Be$_{2}$P$_{2}$Zn(100) surface [P$\bar{4}$m2] / r2SCAN / IP 4.61 eV
FePTe [P21/c], (100) surface, no spin / r2SCAN / IP 5.07 eV
As$_{4}$Tc(010) surface [Cc] / r2SCAN / IP 4.89 eV
CdK$_{2}$Sb$_{2}$Sr(010) surface [Pmc2$_{1}$] / r2SCAN+rVV10 / IP 2.03 eV
2H delafossite silver aluminate(10$\bar{1}$0) surface / r2SCAN / IP 5.36 eV
At$_{6}$CdFr$_{2}$Sr(100) surface [P2$_{1}$/c] / r2SCAN+rVV10 / IP 5.61 eV
O$_{4}$ThV(100) surface [I4$_{1}$/amd] / r2SCAN / IP 4.22 eV
rhombohedral perovskite cesium germanium triiodide(11$\bar{2}$0) surface / r2SCAN / IP 5.57 eV
rock salt calcium telluride(100) surface / r2SCAN+rVV10 / IP 4.87 eV
Ag$_{2}$NbO$_{6}$Sb(001) surface [C2/m] / r2SCAN / IP 5.74 eV
As$_{4}$CdIn$_{2}$Pb(103) surface [I$\bar{4}$2m] / r2SCAN+rVV10 / IP 4.86 eV
rhombohedral B4C [R-3m], (01-12) surface / r2SCAN / IP 5.52 eV